compound, system, method, remark, result
α-cristobalite SiO2(101) with 4.9 single silanols per nm², "reaction OH* + NH3 → NH2* + H2O (surface group's replacement), 1.63 nm² cell", transition-state theory on HSE06-D3(BJ)//r2SCAN+rVV10 with a ωB97M-V cluster correction, not checked against measurements; a higher saddle may lie on the way, log10 of the rate constant (s⁻¹) for reaction from the adsorbed state at 300 °C -4.4; log10 of the rate constant (s⁻¹) for reaction from the adsorbed state at 400 °C -2.2
β-Si3N4(0001) surface with 6.0 NH2/nm² and 6.0 NH/nm², "reaction Al-N-H* + SiH2Cl2 → Al-N-SiH2Cl* + HCl (next cycle's ligand exchange; following N-H* + AlMe3 → N-AlMe2* + CH4 and then N-AlMe2* + NH3 → N-AlMe(NH2)* + CH4 and then N-AlMe(NH2)* + NH3 → N-Al(NH2)2* + CH4; the grafted Al is bonded to one N and two NH2 of the surface), slab area 1.50 nm² per cell", transition-state theory on RPBE//r2SCAN+rVV10, r2SCAN+rVV10 missed its lab check on barriers; the products lie above the transition state, log10 of the rate constant (s⁻¹) for reaction from the adsorbed state at 100 °C 6.6; log10 of the rate constant (s⁻¹) for reaction from the adsorbed state at 200 °C 7.8; log10 of the rate constant (s⁻¹) for reaction from the adsorbed state at 300 °C 8.5; log10 of the rate constant (s⁻¹) for reaction from the adsorbed state at 400 °C 9.0
unpassivated Ge(100) p(2×2) surface with buckled dimers, "reaction Ti(NMe2)3* → Ti(NMe2)2* + NMe2* (further dissociation; following Ti(NMe2)4 → Ti(NMe2)3* + NMe2*; the grafted Ti is bonded to one Ge of the surface), periodic surface cell, 1.28 nm²", transition-state theory on rev-vdW-DF2//r2SCAN+rVV10, not checked against measurements; the reference surface isn't in its lowest form, log10(k/s⁻¹) at 100 °C -23.1; log10(k/s⁻¹) at 200 °C -15.5; log10(k/s⁻¹) at 300 °C -10.5; log10(k/s⁻¹) at 400 °C -7.0
H-covered Si(100)-(2×1) at 1 ML (one H per dimer atom), "reaction Si-H* + VCl4 → Si-VCl3* + HCl (ligand exchange on a hydrogen-ended surface), periodic surface cell, 1.18 nm²", transition-state theory on HSE06-D3(BJ)//r2SCAN+rVV10, not checked against measurements, log10 of the rate constant in s⁻¹ from the adsorbed state at 300 °C 2.9; log10 of the rate constant in s⁻¹ from the adsorbed state at 400 °C 4.3